First-principles data

unmodified copper (111), ordered monolayer of the phosphonic acid C18H39O3P (R-PO(OH)2 → RPO3H* + ½ H2, R = octadecyl); r²SCAN+rVV10 on rev-vdW-DF2 geometries (remark: not checked against measurements; a small difference, which magnifies errors); differential reaction energy per molecule from 3.64 to 4.55 molecules/nm² (negative = favorable) -2.8 eV; differential reaction energy per molecule from 4.55 to 5.21 molecules/nm² (negative = favorable) -3.7 eV